Simulation summary

- cubic lithium barium fluoride in Pm-3m, cubic: r2SCAN optical dielectric constant 2.50, ε_ion 10.5, index of refraction 1.58, double refraction 0.000, electronic zero-frequency reflectivity R(0) 0.051, high-frequency polarizability α_∞ 5.03 Å³ per formula unit; vs observed: refractive index 1.544 (at 632.8 nm)
- orthorhombic magnesium heptaboride in Imma, orthorhombic: r2SCAN optical dielectric constant 8.62, index of refraction 2.94, double refraction 0.050, electronic zero-frequency reflectivity R(0) 0.242, high-frequency polarizability α_∞ 10.8 Å³ per formula unit, frequency of the highest polar LO mode 1010 cm⁻¹
- monoclinic LaIn3S6 in P2_1/m, monoclinic: HSE06 optical dielectric constant 7.17, index of refraction 2.68, double refraction 0.111, electronic zero-frequency reflectivity R(0) 0.208, high-frequency polarizability α_∞ 36.4 Å³ per formula unit
- chalcopyrite silver gallium selenide: r2SCAN optical dielectric constant 7.77, ε_ion 2.84, index of refraction 2.79, double refraction 0.020, electronic zero-frequency reflectivity R(0) 0.223, high-frequency polarizability α_∞ 16.5 Å³ per formula unit; vs observed: electronic permittivity 6.8 (chalcopyrite), refractive index 2.57 (chalcopyrite), size of the birefringence 0.033 (at 10600 nm)
- monoclinic RbCrV2O7 in P2/c, monoclinic: r²SCAN+U and HSE06 optical dielectric constant 4.11, ε_ion 8.56, index of refraction 2.03, double refraction 0.273, electronic zero-frequency reflectivity R(0) 0.115, high-frequency polarizability α_∞ 16.8 Å³ per formula unit
- hexagonal strontium nickelate in P6_3mc, hexagonal: r²SCAN+U optical dielectric constant 5.57, ε_ion 14.2, index of refraction 2.36, double refraction 0.695, electronic zero-frequency reflectivity R(0) 0.164, high-frequency polarizability α_∞ 8.63 Å³ per formula unit
- monoclinic ZnBeTe2 in Cm, monoclinic: r²SCAN and r²SCAN+rVV10 optical dielectric constant 7.27, ε_ion 1.85, index of refraction 2.70, double refraction 0.043, electronic zero-frequency reflectivity R(0) 0.211, high-frequency polarizability α_∞ 16.3 Å³ per formula unit
- Cu3PSe4 in Pmn21: r2SCAN optical dielectric constant 12.5, ε_ion 1.27, index of refraction 3.54, double refraction 0.079, electronic zero-frequency reflectivity R(0) 0.313, high-frequency polarizability α_∞ 30.9 Å³ per formula unit
- monoclinic ZrGeF6 in P2/c, monoclinic: r²SCAN and r²SCAN+rVV10 optical dielectric constant 2.88, ε_ion 34.9, index of refraction 1.70, double refraction 0.099, electronic zero-frequency reflectivity R(0) 0.067, high-frequency polarizability α_∞ 9.57 Å³ per formula unit
- monoclinic Cs2Gd6N2Te7 in C2/m, monoclinic: r²SCAN+rVV10 and PBEsol optical dielectric constant 7.80, ε_ion 8.86, index of refraction 2.79, double refraction 0.413, electronic zero-frequency reflectivity R(0) 0.223, high-frequency polarizability α_∞ 93.6 Å³ per formula unit
- dolomite-type MgSn(BO3)2: HSE06 optical dielectric constant 3.10, index of refraction 1.76, double refraction 0.117, electronic zero-frequency reflectivity R(0) 0.076, high-frequency polarizability α_∞ 9.41 Å³ per formula unit
- Li2P2S6 in C2/m: r2SCAN optical dielectric constant 4.66, ε_ion 4.25, index of refraction 2.16, double refraction 0.317, electronic zero-frequency reflectivity R(0) 0.135, high-frequency polarizability α_∞ 27.9 Å³ per formula unit
- orthorhombic BaLa2GeN4 in Cmcm, orthorhombic: HSE06 optical dielectric constant 6.60, index of refraction 2.57, double refraction 0.112, electronic zero-frequency reflectivity R(0) 0.193, high-frequency polarizability α_∞ 22.1 Å³ per formula unit
- monoclinic AgSiF5 in C2/c, monoclinic: r2SCAN optical dielectric constant 2.06, ε_ion 3.67, index of refraction 1.44, double refraction 0.031, electronic zero-frequency reflectivity R(0) 0.032, high-frequency polarizability α_∞ 6.06 Å³ per formula unit
- tetragonal Ti2NiRuSb2 in I-42d, tetragonal: r2SCAN optical dielectric constant 19.7, ε_ion 9.60, index of refraction 4.44, double refraction 0.020, electronic zero-frequency reflectivity R(0) 0.400, high-frequency polarizability α_∞ 22.4 Å³ per formula unit
- orthorhombic Ca2MgAsP in Cmc2_1, orthorhombic: HSE06 optical dielectric constant 7.27, index of refraction 2.70, double refraction 0.009, electronic zero-frequency reflectivity R(0) 0.211, high-frequency polarizability α_∞ 19.8 Å³ per formula unit
- Li8NbO6 in P-1: r²SCAN and HSE06 optical dielectric constant 3.28, ε_ion 9.80, index of refraction 1.81, double refraction 0.025, electronic zero-frequency reflectivity R(0) 0.083, high-frequency polarizability α_∞ 13.4 Å³ per formula unit
- SrNi2(PO4)2·2H2O in C2/m: HSE06 optical dielectric constant 2.93, index of refraction 1.71, double refraction 0.045, electronic zero-frequency reflectivity R(0) 0.069, high-frequency polarizability α_∞ 16.9 Å³ per formula unit
- monoclinic Sr6AlMo3O14 in C2, monoclinic: HSE06 optical dielectric constant 6.31, index of refraction 2.51, double refraction 0.489, electronic zero-frequency reflectivity R(0) 0.185, high-frequency polarizability α_∞ 48.4 Å³ per formula unit
- monoclinic bismuth niobate in C2/c, monoclinic: HSE06 optical dielectric constant 5.73, index of refraction 2.39, double refraction 0.177, electronic zero-frequency reflectivity R(0) 0.169, high-frequency polarizability α_∞ 11.5 Å³ per formula unit
- monoclinic KGaI4 in P2_1/c, monoclinic: HSE06 optical dielectric constant 3.47, index of refraction 1.86, double refraction 0.041, electronic zero-frequency reflectivity R(0) 0.091, high-frequency polarizability α_∞ 27.0 Å³ per formula unit
- monoclinic Li2CrCl4 in C2/m, monoclinic: r²SCAN+U and HSE06 optical dielectric constant 2.96, index of refraction 1.72, double refraction 0.065, electronic zero-frequency reflectivity R(0) 0.070, high-frequency polarizability α_∞ 13.1 Å³ per formula unit, frequency of the highest polar LO mode 372 cm⁻¹
- CuS2O5 in C2/c: HSE06 optical dielectric constant 3.15, index of refraction 1.77, double refraction 0.187, electronic zero-frequency reflectivity R(0) 0.078, high-frequency polarizability α_∞ 10.7 Å³ per formula unit
- orthorhombic Ca2Al2Sn2O9 in Pbcn, orthorhombic: r2SCAN optical dielectric constant 3.37, ε_ion 6.12, index of refraction 1.84, double refraction 0.056, electronic zero-frequency reflectivity R(0) 0.087, high-frequency polarizability α_∞ 19.4 Å³ per formula unit